Simulation summary

We ran AM05 on Sr4Zn [No. 139] and found that its density of states within about 0.4 eV of the Fermi level is 0.899 states/eV per atom. When zirconium on the aluminum site (ZrAl) in Al12W [No. 204] (1 of 24 replaced) is calculated with BEEF-vdW, the density of states within about 0.4 eV of the Fermi level is 0.391 states/eV per atom. When the BaP2RhRu(100) surface [No. 119] (film 7.9 angstroms in thickness) is calculated with HSE06, the density of states within about 0.2 eV of the Fermi level is 0.369 states/eV per atom. When Mg5Zn4 [No. 139] is calculated with PET-MAD-S 1.6 (machine-learned potential), the formation energy is 0.0 eV/atom.